* BaTiO$_{3}$/BaZrO$_{3}$ superlattice (perovskite structure, (111) orientation), 2 and 2 cation planes in turn, stress-free, space group Cm, pseudocubic axes a ≤ b ≤ c: PBEsol on r2SCAN+rVV10 geometries (remark: not checked against measurements) site-averaged aa component of the Zr Born effective charge tensor 6.55 e, mean Born charge of zirconium in the b direction 6.55 e, mean Zr Born charge Z* parallel to the c axis 6.50 e, site-averaged aa component of the O Born effective charge tensor -3.11 e, mean Born charge of oxygen in the b direction -3.11 e, mean O Born charge Z* parallel to the c axis -3.07 e